Computed values

When CH₃ on clean α-Al₂O₃(0001) (molecularly adsorbed at 0.73 per nm²) is calculated with r2SCAN+rVV10, the deformation energy of the surface is 0.12 eV, the deformation energy of the adsorbate is 0.02 eV, the interaction energy of the deformed adsorbate and surface is -0.81 eV, the nonlocal dispersion term of the adsorption energy is -0.11 eV, the zero-point energy change on adsorption is 0.08 eV and the highest harmonic wavenumber of the adsorbate is 3252 cm-1.

When HfI₄ adsorbed at the a-SiO₂ surface with an F density of 4.1 per nm² (molecularly adsorbed at 0.69 per nm²) is calculated with r2SCAN+rVV10 (remark: one small patch, and a learned potential made the glass; the surface is metastable, as it has a lower form), the deformation energy of the surface is 0.01 eV, the deformation energy of the adsorbate is 0.00 eV, the interaction energy of the deformed adsorbate and surface is -0.57 eV, the nonlocal dispersion term of the adsorption energy is -0.47 eV, the zero-point energy change on adsorption is 0.01 eV and the highest harmonic wavenumber of the adsorbate is 219 cm-1.

We ran r2SCAN+rVV10 on Hf(OiPr)4 adsorbed on Si(100)-(2×1), with one OH and one H on each dimer, and every OH on the same side of the row (molecularly adsorbed at 0.42 per nm²) and found that its deformation energy of the surface is 0.14 eV, its deformation energy of the adsorbate is 0.44 eV, its interaction energy of the deformed adsorbate and surface is -2.02 eV and its nonlocal dispersion term of the adsorption energy is -0.68 eV.

We ran r2SCAN+rVV10 on CH3 adsorbed on bare Cu(111) (coverage 1.14 per nm², intact) and found that its deformation energy of the surface is 0.04 eV, its deformation energy of the adsorbate is 0.49 eV, its interaction energy of the deformed adsorbate and surface is -2.21 eV, its nonlocal dispersion term of the adsorption energy is -0.18 eV, its zero-point energy change on adsorption is 0.11 eV and its highest harmonic wavenumber of the adsorbate is 2991 cm-1.

When TaCl₅ adsorbed on hydroxylated monoclinic HfO₂(1̄11) with 2.3 × 10¹⁴ terminal and 2.3 × 10¹⁴ bridging OH per cm² (molecularly adsorbed at 0.76 per nm²) is calculated with r2SCAN+rVV10 (remark: a bond of the surface opens), the deformation energy of the surface is 2.32 eV, the deformation energy of the adsorbate is 1.68 eV, the interaction energy of the deformed adsorbate and surface is -6.99 eV, the nonlocal dispersion term of the adsorption energy is -0.66 eV, the zero-point energy change on adsorption is 0.02 eV and the highest harmonic wavenumber of the adsorbate is 393 cm-1.

When ZnEt2 adsorbed on amorphous InGaZnO4 with 6.9 OH per nm² (coverage 0.43 per nm², intact) is calculated with r2SCAN+rVV10 (remark: one small patch, and a learned potential made the glass; the surface is metastable, as it has a lower form), the deformation energy of the surface is 0.11 eV, the deformation energy of the adsorbate is 0.24 eV, the interaction energy of the deformed adsorbate and surface is -1.64 eV and the nonlocal dispersion term of the adsorption energy is -0.51 eV.

We ran r2SCAN+rVV10 on GaEt3 adsorbed on Ru(0001), with a full layer of H in fcc hollows (coverage 0.99 per nm², intact) and found that its deformation energy of the surface is 0.00 eV, its deformation energy of the adsorbate is 0.03 eV, its interaction energy of the deformed adsorbate and surface is -0.87 eV and its nonlocal dispersion term of the adsorption energy is -0.65 eV.

We ran r2SCAN+rVV10 on HCOOH/r-TiO₂(110) (clean) (molecularly adsorbed at 0.87 per nm²) (remark: at best metastable, as a reacted form is lower in r2SCAN+rVV10) and found that its deformation energy of the surface is 0.47 eV, its deformation energy of the adsorbate is 0.35 eV, its interaction energy of the deformed adsorbate and surface is -2.28 eV, its nonlocal dispersion term of the adsorption energy is -0.23 eV, its zero-point energy change on adsorption is 0.02 eV and its highest harmonic wavenumber of the adsorbate is 3070 cm-1.

When H2S adsorbed on TiN(111), with a full layer of NH in the places of the next N (coverage 1.08 per nm², intact) is calculated with r2SCAN+rVV10 (remark: an idealized termination), the deformation energy of the surface is 0.03 eV, the deformation energy of the adsorbate is 0.00 eV, the interaction energy of the deformed adsorbate and surface is -0.29 eV, the nonlocal dispersion term of the adsorption energy is -0.14 eV, the zero-point energy change on adsorption is 0.04 eV and the highest harmonic wavenumber of the adsorbate is 2691 cm-1.

When hydroxylated wurtzite ZnO(101̄0) with 3.0 terminal OH, 3.0 bridging OH and 3.0 H₂O per nm², with H₂ adsorbed (molecularly adsorbed at 0.75 per nm²) is calculated with r2SCAN+rVV10, the deformation energy of the surface is 0.00 eV, the deformation energy of the adsorbate is 0.00 eV, the interaction energy of the deformed adsorbate and surface is -0.09 eV, the nonlocal dispersion term of the adsorption energy is -0.05 eV, the zero-point energy change on adsorption is 0.05 eV and the highest harmonic wavenumber of the adsorbate is 4361 cm-1.

We ran r2SCAN+rVV10 on AlCl₃ on the 0.25 ML fcc-O (2×2) precovered Ir(111) surface (molecularly adsorbed at 0.98 per nm²) and found that its deformation energy of the surface is 0.29 eV, its deformation energy of the adsorbate is 0.78 eV, its interaction energy of the deformed adsorbate and surface is -3.40 eV, its nonlocal dispersion term of the adsorption energy is -0.50 eV, its zero-point energy change on adsorption is 0.03 eV and its highest harmonic wavenumber of the adsorbate is 675 cm-1.

When EtOH adsorbed on fluorinated monoclinic ZrO2(-111), with 18.0 F per nm² (coverage 0.75 per nm², intact) is calculated with r2SCAN+rVV10 (remark: the surface is metastable, as it has a lower form; a bond of the surface opens), the deformation energy of the surface is 0.61 eV, the deformation energy of the adsorbate is 0.07 eV, the interaction energy of the deformed adsorbate and surface is -2.07 eV and the nonlocal dispersion term of the adsorption energy is -0.29 eV.